Simulation summary

We ran r²SCAN on CuV3 (space group #65) and found that its transverse acoustic velocity vT in polycrystalline form is 2.921 km/s and its elastic-constant Debye temperature TD is 418.1 K.

We ran PET-OMat-S (machine-learned potential) on CdCu2GeSe3S (space group #1) and found that its transverse acoustic velocity vT in polycrystalline form is 2.104 km/s and its elastic-constant Debye temperature TD is 246.8 K.

When Cd4As5P3 (space group #3) is calculated with GGA-PBEsol, the transverse acoustic velocity vT in polycrystalline form is 2.069 km/s and the elastic-constant Debye temperature TD is 239.9 K.

When Zn5SeTe4 (space group #44) is calculated with GGA-PBEsol, the transverse acoustic velocity vT in polycrystalline form is 2.092 km/s and the elastic-constant Debye temperature TD is 232.6 K.

When RbKGeAs2 (space group #46) is calculated with PET-MAD-S 1.6 (machine-learned potential), the transverse acoustic velocity vT in polycrystalline form is 1.683 km/s and the elastic-constant Debye temperature TD is 175.2 K.

We ran GGA-PBEsol on Ga3In2BP6 (space group #25) and found that its transverse acoustic velocity vT in polycrystalline form is 3.275 km/s and its elastic-constant Debye temperature TD is 398.9 K.

When BAl2P2Sb (space group P3m1) is calculated with GGA-PBEsol, the transverse acoustic velocity vT in polycrystalline form is 3.907 km/s and the elastic-constant Debye temperature TD is 477.8 K.

When Cr2Cu2SrBaAs4 (space group #21) is calculated with SevenNet-l3i5 (machine-learned potential), the transverse acoustic velocity vT in polycrystalline form is 1.882 km/s and the elastic-constant Debye temperature TD is 226.6 K.

We ran GGA-PBEsol on Al7As2Sb5 (space group R3m) and found that its transverse acoustic velocity vT in polycrystalline form is 2.744 km/s and its elastic-constant Debye temperature TD is 301.9 K.

We ran PET-MAD-S 1.6 (machine-learned potential) on GaAlAg2S2Te2 (space group #1) and found that its transverse acoustic velocity vT in polycrystalline form is 1.840 km/s and its elastic-constant Debye temperature TD is 208.8 K.

We ran BEEF-vdW on Li2Na2Cl3Br (space group #123) and found that its transverse acoustic velocity vT in polycrystalline form is 2.657 km/s and its elastic-constant Debye temperature TD is 315.3 K.

When NiCoSc4Mg4 (space group #65) is calculated with MACE-MPA-0 (machine-learned potential), the transverse acoustic velocity vT in polycrystalline form is 2.992 km/s and the elastic-constant Debye temperature TD is 363.5 K.

We ran GGA-PBEsol on BeCd5S4Se2 (space group #25) and found that its transverse acoustic velocity vT in polycrystalline form is 1.994 km/s and its elastic-constant Debye temperature TD is 232.4 K.

We ran PET-MAD-S 1.6 (machine-learned potential) on CsRbIBr (space group Imm2) and found that its transverse acoustic velocity vT in polycrystalline form is 1.194 km/s and its elastic-constant Debye temperature TD is 107.9 K.

We ran GGA-PBEsol on SnGe5N8 (space group Pm) and found that its transverse acoustic velocity vT in polycrystalline form is 3.463 km/s and its elastic-constant Debye temperature TD is 489.8 K.

When GaAl3GeO8 (space group #8) is calculated with SevenNet-l3i5 (machine-learned potential), the transverse acoustic velocity vT in polycrystalline form is 4.462 km/s and the elastic-constant Debye temperature TD is 674.6 K.

When Au2RbCs3P2 (space group #6) is calculated with GGA-PBEsol, the transverse acoustic velocity vT in polycrystalline form is 1.076 km/s and the elastic-constant Debye temperature TD is 112.6 K.

When ZnCdMg2Te4 (space group #38) is calculated with GGA-PBEsol, the transverse acoustic velocity vT in polycrystalline form is 1.729 km/s and the elastic-constant Debye temperature TD is 181.8 K.

When Cd4Hg2Se4TeS (space group Cm) is calculated with PET-OMAD-S (machine-learned potential), the transverse acoustic velocity vT in polycrystalline form is 1.481 km/s and the elastic-constant Debye temperature TD is 162.4 K.

We ran SevenNet-0+D3(BJ) (machine-learned potential) on Ti3HfSe8 (space group #1) (remark: doubtful: it relaxed to a cell whose proportions differ from the given one's by over 8%) and found that its transverse acoustic velocity vT in polycrystalline form is 1.851 km/s and its elastic-constant Debye temperature TD is 226.7 K.

When TcBa2H7 (space group #8) is calculated with r²SCAN, the transverse acoustic velocity vT in polycrystalline form is 1.746 km/s and the elastic-constant Debye temperature TD is 240.6 K.

We ran BEEF-vdW on Y3LaO (space group #123) and found that its transverse acoustic velocity vT in polycrystalline form is 2.370 km/s and its elastic-constant Debye temperature TD is 266.1 K.

When Ga4CaSr5As8 (space group #5) is calculated with PET-MAD-S 1.6 (machine-learned potential), the transverse acoustic velocity vT in polycrystalline form is 2.420 km/s and the elastic-constant Debye temperature TD is 268.5 K.

When Y4MgSe7 (space group #8) is calculated with GGA-PBEsol, the transverse acoustic velocity vT in polycrystalline form is 2.498 km/s and the elastic-constant Debye temperature TD is 286.3 K.